DFT results

At the SevenNet-0 (machine-learned potential) level, PbTiO2Se [P4/mmm, tetragonal] shows a mean atomic volume of 16.4 Å³/atom.